Simulation summary

With r2SCAN, we obtain for TmPd₂Si (space group Pnma, orthorhombic) a resistivity × MFP, worst axis of 46.4 ×10⁻¹⁶ Ω m².
Calculations on BiHfIrO6 (space group P-31c) with r2SCAN yield a resistivity × MFP, worst axis of 76.8 ×10⁻¹⁶ Ω m² and a current spin polarization of -100 %.
With r2SCAN, we obtain for Ce₃PrNd₂N₆ (space group C2/m, monoclinic) a resistivity × MFP, worst axis of 39.7 ×10⁻¹⁶ Ω m².
Calculations on HfPt5Sb (space group P4/mmm) with r2SCAN yield a resistivity × MFP, worst axis of 22.1 ×10⁻¹⁶ Ω m².
With r2SCAN, we obtain for ZrZn₂Ga₃ (space group Cmmm, orthorhombic) a resistivity × MFP, worst axis of 20.8 ×10⁻¹⁶ Ω m².
Calculations on La2Ni3 (space group Cmcm) with r2SCAN yield a resistivity × MFP, worst axis of 44.5 ×10⁻¹⁶ Ω m².
Calculations on La₅Ru₂Te₂ (space group Cmce, orthorhombic) with r²SCAN+rVV10 yield a resistivity × MFP, worst axis of 171 ×10⁻¹⁶ Ω m² and a current spin polarization of -4 %.
Calculations on LaMgGe (space group P4/nmm, tetragonal) with r2SCAN yield a resistivity × MFP, worst axis of 52.3 ×10⁻¹⁶ Ω m² and a current spin polarization of 47 %.
With r2SCAN, we obtain for La₂Rh₄AuSb₃ (space group P4̄m2, tetragonal) a resistivity × MFP, worst axis of 58.3 ×10⁻¹⁶ Ω m².
With r2SCAN, we obtain for Ba₂PdPtAu₆ (space group C2/m, monoclinic) a resistivity × MFP, worst axis of 35.3 ×10⁻¹⁶ Ω m².
With r2SCAN, we obtain for NiIr₃ (space group I4/mmm, tetragonal) a resistivity × MFP, worst axis of 10.4 ×10⁻¹⁶ Ω m² and a current spin polarization of -6 %.
Calculations on Y₃S₄ (space group Cmmm, orthorhombic) with r2SCAN yield a resistivity × MFP, worst axis of 33.6 ×10⁻¹⁶ Ω m².
With r2SCAN, we obtain for Ag₆Au₃In₂ (space group C2/m, monoclinic) a resistivity × MFP, worst axis of 13.3 ×10⁻¹⁶ Ω m².
Calculations on La₃NiC₄ (space group C2/m, monoclinic) with r2SCAN yield a resistivity × MFP, worst axis of 22.7 ×10⁻¹⁶ Ω m².
Calculations on Y₅Sc₄ (space group P6₃/mcm, hexagonal) with r2SCAN yield a resistivity × MFP, worst axis of 67.0 ×10⁻¹⁶ Ω m².
Calculations on TaPd₆Te (space group P4/mmm, tetragonal) with r2SCAN yield a resistivity × MFP, worst axis of 16.3 ×10⁻¹⁶ Ω m².
With r2SCAN, we obtain for RhPd₁₂Ag₃ (space group P4/mmm, tetragonal) a resistivity × MFP, worst axis of 12.0 ×10⁻¹⁶ Ω m² and a current spin polarization of 33 %.
Calculations on Hf₄InGe₇ (space group I4̄m2, tetragonal) with r2SCAN yield a resistivity × MFP, worst axis of 74.5 ×10⁻¹⁶ Ω m².
With r2SCAN, we obtain for Nd2Al3Ge4 (space group Cmce) a resistivity × MFP, worst axis of 56.6 ×10⁻¹⁶ Ω m².
With r2SCAN, we obtain for MgPdAu (space group P63/mmc) a resistivity × MFP, worst axis of 15.0 ×10⁻¹⁶ Ω m².
Calculations on Eu₂ScMoO₆ (space group P2₁/c, monoclinic) with r²SCAN+U yield a resistivity × MFP, worst axis of 146 ×10⁻¹⁶ Ω m² and a current spin polarization of 100 %.
Calculations on Sc6Sn2CN (space group P4/mmm) with r2SCAN yield a resistivity × MFP, worst axis of 20.3 ×10⁻¹⁶ Ω m².
Calculations on Ta₂PdPt₆ (space group C2/m, monoclinic) with r2SCAN yield a resistivity × MFP, worst axis of 23.9 ×10⁻¹⁶ Ω m².
With r2SCAN, we obtain for Ta4NbMo3 (space group Pmmm) a resistivity × MFP, worst axis of 8.95 ×10⁻¹⁶ Ω m².